First-principles data

r2SCAN+rVV10 predicts that one Mo atom on substrate-free graphene with a hexagonal six-atom vacancy whose 6 undercoordinated edge atoms are exchanged for O (TS for passing through the sheet) (remark: the spin state depends on the k-mesh) has a Hirshfeld moment on Mo of 5.14 Bohr magnetons and a total spin moment M_tot of 5.73 Bohr magnetons. r2SCAN+rVV10 gives Mo adatom on a free-standing 1H-MoSe2 monolayer with two neighbouring V_Se2 column vacancies, top and bottom Se missing in each (TS for passing through the sheet) (remark: the spin state depends on the k-mesh) a Hirshfeld moment on Mo of 0.29 Bohr magnetons and a total spin moment M_tot of 0 Bohr magnetons.